Simulation summary

- Hf₂GeN (P6₃/mmc): SevenNet-l3i5 (machine-learned potential) average volume per atom 15.2 Å^3/atom
- Al₂Fe₇ (P3̄m1): PBEsol+SOC magnetization M 1.69 Bohr magnetons per atom
- Sr2SeH2 (P-3m1): DFT-PBEsol bulk modulus 40 GPa
- Mg₄Cd₂S₅Se (R3m): PET-OMAD-S (machine-learned potential) bulk modulus 55 GPa
- LiRb₅SOTe (P4mm): evGW0@r2SCAN theoretical lowest direct band-gap energy E_dir 2.982 eV
- ZnIr₂Zr (P4/mmm): MACE-MPA-0 (machine-learned potential) lowest optical phonon frequency at Γ (imaginary shown as negative) 111.8 cm^-1
- Pb₂SeTe (P3̄m1): DFT-r2SCAN average volume per atom 39.6 Å^3/atom
- Y₃Sb₂Te (P3̄m1): DFT-HSE06 theoretical E_gap 0.00 eV
- Sn₂CuBeAs₄ (I4̄2m): MACE-MPA-0 (machine-learned potential) single-crystal elastic constant C44 35.69 GPa, Poisson's ratio from the Hill-averaged bulk and shear moduli 0.308, longitudinal sound speed in the polycrystalline material 4.284 km s⁻¹, polycrystalline shear wave velocity 2.258 km s⁻¹, θD from elastic constants 261.7 K
- HfBa₂Se₄ (I4/mmm), +0.5% biaxial strain in the (001) plane: DFT-r2SCAN lowest optical phonon frequency at Γ (imaginary shown as negative) 30.96 cm^-1
- Li2HgSiSe2Te2 (Fmm2), +2.4% shear strain between [010] and [100]: DSH+SOC theoretical E_gap 1.62 eV
- Zn₂NaKP₂ (P3̄m1): DFT-r2SCAN a-axis length 4.031 angstrom, unit-cell edge length c 9.314 angstrom, ρ 3.228 g/cm3, average nearest-neighbor distance ⟨dNN⟩ 2.644 angstrom
- Ga7N5As2 (R3m): DFT-r2SCAN ρ 5.704 g/cm3, average nearest-neighbor distance ⟨dNN⟩ 2.067 angstrom, a-axis length 3.230 angstrom, unit-cell edge length c 68.43 angstrom, average nearest-neighbor distance at the 4-coordinate N site 1.965 angstrom
- SnGa₂CdAs₄ (I4̄2m): DFT-r2SCAN average volume per atom 25.4 Å^3/atom
- InScAlN₃ (P2/m): DFT-HSE06 average volume per atom 10.8 Å^3/atom
- Sn₂Si₃Ge₅ (R3m), +2.25% shear strain between [0001] and [1-100]: DFT-HSE06 theoretical lowest direct band-gap energy E_dir 0.378 eV, strain-induced change in total energy 1.730 meV atom⁻¹, shear stress component 1.007 GPa
- AlInTe₃ (R3c): DFT-r2SCAN average volume per atom 29.7 Å^3/atom
- IrCr₃Zr₂ (R3̄m): SevenNet-l3i5 (machine-learned potential) lowest optical phonon frequency at Γ (imaginary shown as negative) 98.86 cm^-1
- SrMgNF (R3m): DFT-HSE06 theoretical lowest direct band-gap energy E_dir 2.400 eV
- Pt₂HfSe₃Te₃ (P3m1): BEEF-vdW density of states within about 0.2 eV of the Fermi energy 0.244 states/eV per atom
- TiCu2Ga (P63/mmc): DFT-r2SCAN formation energy per atom -0.25 eV per atom
- W₂TaSi₆ (C222): OFR2 density of states within about 0.2 eV of the Fermi energy 0.246 states/eV per atom
- GaInSc₂N₄ (P2/m): DFT-r2SCAN formation energy per atom -1.08 eV per atom
- V₂Ti (Cmmm): DFT-PBEsol bulk modulus 159 GPa
- Al₃BNP₃ (Cm), at 2 GPa: DFT-r2SCAN average volume per atom 15.4 Å^3/atom
- Cd₂Ba (Fd3̄m): DFT-r2SCAN density of states within about 0.2 eV of the Fermi energy 0.935 states/eV per atom, intraband plasma frequency ωp (isotropic average) 4.206 eV, orientationally averaged ρλ figure of merit 13.59 10⁻¹⁶ Ω m²
- SnCdK₂S₄ (I4̄), at 2 GPa: DFT-r2SCAN static k value 10.4
- Mg2Mn5STe6 (R3m): DFT-r2SCAN (remark: not the ground state) ρ 4.273 g/cm3, average nearest-neighbor distance ⟨dNN⟩ 2.692 angstrom, a-axis length 4.446 angstrom, unit-cell edge length c 76.34 angstrom, average nearest-neighbor distance at the 4-coordinate Mn site 2.727 angstrom
- 1T-HfSe2 (P-3m1): HSE06+D3(BJ) average volume per atom 23.4 Å^3/atom
- LiCd2InS4 (I-42m): DFT-HSE06 average volume per atom 24.2 Å^3/atom
- SnAu₄Mg (F4̄3m): DFT-HSE06 lowest optical phonon frequency at Γ (imaginary shown as negative) -55.96 cm^-1
- K₃Rb₃OTe₂ (Fmm2): DFT (LDA) theoretical lowest direct band-gap energy E_dir 1.355 eV